ordered Fe3Sn0.5Ge0.5 (space group P4/mmm)
functional: r2SCAN with spin-orbit coupling, self-consistent
self-consistent r2SCAN magnetocrystalline anisotropy constant K: 1.19 MJ/m³
MCA energy per magnetic atom calculated self-consistently with r²SCAN: 0.130 meV

tungsten osmium carbide (W3OsC2) (space group P-6m2)
functional: r²SCAN
crystal density: 17.70 g cm⁻³
formation energy ΔEcp relative to the most competing phases: 60 meV atom⁻¹
atomisation energy per atom: 7.94 eV/atom
DOS(EF): 0.31 per eV per atom

strontium yttrium bismuth selenide (Sr2YBiSe5) (space group C2/m), NM calculation
functional: r²SCAN
crystal density: 5.09 g cm⁻³
atomisation energy per atom: 4.30 eV/atom

ruthenium tantalum oxide (RuTaO5) (space group P21/c)
functional: r2SCAN+rVV10
average volume per atom: 11.4 Å3/atom

Fe-Ru-Rh-Sn compound Fe2Ru3RhSn2 (space group I-42d)
functional: r²SCAN
average volume per atom: 14.8 Å3/atom

cobalt tin fluoride (CoSnF4) (space group P-1)
functional: r2SCAN+U+rVV10
crystal density: 4.96 g cm⁻³

TlAg2AsS4 (space group I-42m)
functional: derived from AFQMC on cohesion (with the RPA's size correction)
correlation component E_coh^corr of the cohesive energy: 1.74 eV/atom

cobalt aluminum sulfide (CoAl2S4) (space group I-42m)
functional: r2SCAN+rVV10
average volume per atom: 20.2 Å3/atom